Relaxed structures from a DFT study of Ru(C6H6)(chd) adsorbed on Ru(10-15) precovered with 11.8 H per nm²

They can include metastable forms and reference structures, such as a clean host or a free molecule. Learned potentials proposed many of the starting structures, and made any amorphous part.

A slab (C12H34Ru101), relaxed in rev-vdW-DF2 with the first 50 atoms held:
147
Lattice="14.2115 0 0 -6.4626 11.9131 0 0 0 27.5" pbc="T T F"
Ru 7.378 0.919 6
Ru 6.086 3.301 6
Ru 4.793 5.684 6
Ru 3.501 8.067 6
Ru 2.208 10.449 6
Ru 0.273 0.148 6.134
Ru -1.02 2.53 6.134
Ru -2.312 4.913 6.134
Ru -3.605 7.296 6.134
Ru -4.897 9.678 6.134
Ru 4.793 1.058 6.803
Ru 3.501 3.441 6.803
Ru 2.208 5.824 6.803
Ru 0.916 8.206 6.803
Ru -0.377 10.589 6.803
Ru 11.899 0.287 6.937
Ru 10.607 2.67 6.937
Ru 9.314 5.053 6.937
Ru 8.022 7.435 6.937
Ru 6.729 9.818 6.937
Ru 2.208 1.198 7.607
Ru 0.916 3.581 7.607
Ru -0.377 5.963 7.607
Ru -1.669 8.346 7.607
Ru -2.962 10.729 7.607
Ru 9.314 0.427 7.741
Ru 8.022 2.81 7.741
Ru 6.729 5.192 7.741
Ru 5.437 7.575 7.741
Ru 4.144 9.957 7.741
Ru -0.377 1.338 8.41
Ru -1.669 3.72 8.41
Ru -2.962 6.103 8.41
Ru -4.254 8.485 8.41
Ru -5.547 10.868 8.41
Ru 6.729 0.567 8.544
Ru 5.437 2.949 8.544
Ru 4.144 5.332 8.544
Ru 2.852 7.714 8.544
Ru 1.559 10.097 8.544
Ru 11.25 1.477 9.214
Ru 9.957 3.86 9.214
Ru 8.665 6.242 9.214
Ru 7.372 8.625 9.214
Ru 6.08 11.008 9.214
Ru 4.144 0.706 9.348
Ru 2.852 3.089 9.348
Ru 1.559 5.471 9.348
Ru 0.267 7.854 9.348
Ru -1.026 10.237 9.348
Ru 8.659 1.614 10.019
Ru 7.372 3.999 10.018
Ru 6.077 6.375 10.002
Ru 4.784 8.765 10.004
Ru 3.492 11.148 10
Ru 1.566 0.838 10.124
Ru 0.275 3.221 10.119
Ru -1.026 5.606 10.107
Ru -2.304 7.998 10.129
Ru -3.612 10.384 10.123
Ru 6.079 1.751 10.799
Ru 4.769 4.134 10.803
Ru 3.484 6.517 10.799
Ru 2.196 8.909 10.806
Ru 0.899 11.283 10.788
Ru 13.177 0.968 10.949
Ru 9.297 8.115 10.922
Ru 7.999 10.511 10.904
Ru 11.884 3.358 10.974
Ru 10.593 5.75 10.977
Ru 3.447 1.874 11.626
Ru 2.155 4.263 11.593
Ru 0.872 6.649 11.598
Ru -0.394 9.044 11.621
Ru 10.568 1.098 11.72
Ru 9.281 3.481 11.74
Ru 7.997 5.905 11.741
Ru 6.703 8.269 11.702
Ru 5.418 10.646 11.711
Ru -1.699 11.412 11.659
Ru 0.866 2.022 12.332
Ru -0.401 4.401 12.348
Ru -1.647 6.786 12.348
Ru -2.987 9.2 12.382
Ru -4.276 11.52 12.357
Ru 7.956 1.213 12.492
Ru 6.681 3.62 12.526
Ru 5.42 6.036 12.515
Ru 4.126 8.416 12.525
Ru 2.814 10.798 12.496
Ru 8.641 9.319 13.089
Ru 7.442 11.725 13.141
Ru 12.566 2.207 13.154
H 8.253 2.924 13.232
Ru 11.336 4.61 13.211
H 6.989 5.312 13.224
Ru 10.048 6.969 13.155
H 5.753 7.768 13.236
H 4.443 10.145 13.224
Ru 5.476 1.397 13.289
Ru 4.135 3.832 13.303
Ru 2.87 6.194 13.307
Ru 1.573 8.574 13.271
Ru 0.266 10.96 13.271
H 11.068 1.267 13.432
H 9.83 3.808 13.434
H 3.647 2.069 13.476
H 2.374 4.391 13.486
H 8.475 6.362 13.469
H 1.103 6.764 13.465
H -2.602 7.786 13.616
H -0.082 3.016 13.659
H -1.33 5.432 13.689
H 5.676 3.186 14.047
H 1.861 10.216 14.033
H 4.401 5.493 14.087
H 3.11 7.834 14.095
H -2.571 9.623 14.061
H 11.65 3.238 14.333
H 10.354 5.64 14.332
Ru -2.443 11.292 14.422
C 0.957 0.181 15.042
C 7.715 9.436 15.074
H 5.741 10.383 15.146
C 6.814 10.566 15.074
H 1.329 1.203 15.167
H 7.293 8.44 15.246
C -5.079 9.635 15.161
H 6.088 1.403 15.284
C -4.511 11.004 15.3
C 7.315 11.881 15.287
H 0.405 10.846 15.396
C 5.378 0.595 15.594
H 13.115 0.785 15.589
H -4.475 8.816 15.568
C -0.642 11.137 15.631
H 3.656 1.823 16
H -1.411 9.161 16.03
C 4.094 0.833 16.165
C -1.613 10.227 16.177
H -4.197 11.122 16.342
C 3.811 0.18 17.507
C -2.293 10.594 17.479
H -3.187 9.966 17.62
H 2.764 0.341 17.808
H 4.418 0.71 18.264
H -1.617 10.333 18.313
